Formula & Symmetry & System & Method & E_strained − E_unstrained [meV per atom] & Mean biaxial stress (tension positive) [GPa] \\
\hline
monoclinic Ge2Si4C & Cm, #8 & -2% (010) biaxial strain & PET-OMAD-S (machine-learned potential) & 9.161 & -4.305 \\